Simulation summary

Q: What does LAK on r2SCAN geometries give for an In atom (bonded to 5 O; to 6 O without the defect; 2.32 Å from the defect) at an O vacancy (charge +2; the missing O was bonded to 2 In and 2 Ga; nearest metals Ga at 2.2 Å, In at 2.3 Å, Ga at 2.3 Å, In at 2.7 Å and Zn at 3.0 Å) in amorphous InGaZnO₄ (remark: such values missed their lab check, which had only other elements; a learned potential made the glass; includes a lasting rearrangement of the glass)?
A: The ¹¹⁵In nuclear quadrupole coupling constant (C_Q) is -405 MHz.

Q: What does HSE06 on r2SCAN geometries give for an In atom (bonded to 6 O; 3.36 Å from the defect) at interstitial H (charge -1; as H on metal; nearest metals In at 1.8 Å, In at 2.0 Å, In at 2.2 Å, In at 3.0 Å and In at 3.4 Å) in amorphous In₂O₃ (remark: such values missed their lab check, which had only other elements; a learned potential made the glass; usually not the lowest form at this charge; includes a lasting rearrangement of the glass)?
A: The ¹¹⁵In nuclear quadrupole coupling constant (C_Q) is -209 MHz.